DFT results

r2SCAN molecular dynamics gives the recoil ejection of F from the surface of initially bare Si(100), with buckled dimers (p(2×2)), then modified (added HF: 3.4 per nm²) (kick along the outward normal to the F atom, which has 1 F-Si bond to the surface and is outermost, 1.18 nm² cell at 0 K, one trajectory after a recoil of 6.819 eV) a gain in potential energy (at 6.76 fs) of 1.56 eV, a gain in potential energy (at 14.87 fs) of 3.23 eV, a gain in potential energy (at 23.87 fs) of 4.33 eV, a gain in potential energy (at 35.87 fs) of 5.16 eV, a gain in potential energy (at 50.87 fs) of 5.66 eV and a gain in potential energy (at 67.37 fs) of 5.73 eV.
r2SCAN molecular dynamics gives one impact of a neutral 15 eV He atom on bare W(100) (incident along the normal, on a line that passes 1.41 Å from W at the top and 1.74 Å from W at the top, slab at 0 K, depths below the host's highest atom, negative above it) (remark: one trajectory, not a mean) a gain in potential energy (at 17.5 fs) of 14.50 eV, a gain in potential energy (at 18.6 fs) of 12.21 eV, a gain in potential energy (at 25.7 fs) of 4.76 eV, a gain in potential energy (at 31.4 fs) of 0.92 eV, a gain in potential energy (at 34 fs) of 0.63 eV and a gain in potential energy (at 39.2 fs) of 0.67 eV.